Computed values

## MgAlIO6 (space group P-31c)
DFT-r2SCAN results
⟨q_Bader⟩(Mg): 1.79 e
⟨q_Bader⟩(Al): 2.59 e
⟨q_Bader⟩(I): 3.69 e
⟨q_Bader⟩(O): -1.35 e

## BCoPt (space group Fdd2)
DFT-r2SCAN results
⟨q_Bader⟩(Co): 0.31 e
⟨q_Bader⟩(Pt): -0.31 e
⟨q_Bader⟩(B): 0.00 e

## Bi2CoIn6 (space group P-62m)
r²SCAN+rVV10 results
⟨q_Bader⟩(Co): -0.53 e
⟨q_Bader⟩(In): 0.20 e
⟨q_Bader⟩(Bi): -0.34 e

## UPdSn (space group P63/mmc)
DFT-r2SCAN results
⟨q_Bader⟩(U): 1.04 e
⟨q_Bader⟩(Pd): -0.86 e
⟨q_Bader⟩(Sn): -0.18 e

## BaBr6CaNa2 (space group R3)
r²SCAN+rVV10 results
⟨q_Bader⟩(Na): 0.87 e
⟨q_Bader⟩(Ba): 1.58 e
⟨q_Bader⟩(Ca): 1.58 e
⟨q_Bader⟩(Br): -0.82 e

## Ca7Ge3N2 (space group Cmmm)
DFT-r2SCAN results
⟨q_Bader⟩(Ca): 1.35 e
⟨q_Bader⟩(Ge): -1.78 e
⟨q_Bader⟩(N): -2.05 e

## CdO8PbSe2 (space group R-3)
DFT-r2SCAN results
⟨q_Bader⟩(Pb): 1.55 e
⟨q_Bader⟩(Cd): 1.46 e
⟨q_Bader⟩(Se): 2.93 e
⟨q_Bader⟩(O): -1.11 e

## Cl2Cs3I5Pb2 (space group I4/mmm)
r²SCAN+rVV10 results
⟨q_Bader⟩(Cs): 0.87 e
⟨q_Bader⟩(Pb): 1.06 e
⟨q_Bader⟩(I): -0.64 e
⟨q_Bader⟩(Cl): -0.77 e

## As2O10SrV2 (space group P212121)
r²SCAN+U results
⟨q_Bader⟩(Sr): 1.71 e
⟨q_Bader⟩(V): 2.23 e
⟨q_Bader⟩(As): 2.83 e
⟨q_Bader⟩(O): -1.18 e

## CaEuTe2 (space group R-3m)
r²SCAN+rVV10 results
⟨q_Bader⟩(Ca): 1.47 e
⟨q_Bader⟩(Eu): 1.40 e
⟨q_Bader⟩(Te): -1.44 e

## GaPSe4 (space group P222)
r²SCAN+rVV10 results
⟨q_Bader⟩(Ga): 1.09 e
⟨q_Bader⟩(P): 0.52 e
⟨q_Bader⟩(Se): -0.40 e

## Ag4HfZr (space group P4/mmm)
DFT-r2SCAN results
⟨q_Bader⟩(Hf): 1.52 e
⟨q_Bader⟩(Zr): 1.46 e
⟨q_Bader⟩(Ag): -0.75 e

## Al3TaTi4 (space group P4/mmm)
DFT-r2SCAN results
⟨q_Bader⟩(Ti): 0.83 e
⟨q_Bader⟩(Ta): -1.19 e
⟨q_Bader⟩(Al): -0.71 e

## PdH6C4O4 (space group P21/m)
r²SCAN+rVV10 results
⟨q_Bader⟩(Pd): 0.97 e
⟨q_Bader⟩(H): 0.07 e
⟨q_Bader⟩(C): 0.82 e
⟨q_Bader⟩(O): -1.16 e

## ScZrTi (space group P-6m2)
DFT-r2SCAN results
⟨q_Bader⟩(Sc): 0.94 e
⟨q_Bader⟩(Zr): 0.11 e
⟨q_Bader⟩(Ti): -1.05 e

## C3N6Na5 (space group Im-3m)
DFT-r2SCAN results
⟨q_Bader⟩(Na): 0.88 e
⟨q_Bader⟩(C): 1.66 e
⟨q_Bader⟩(N): -1.56 e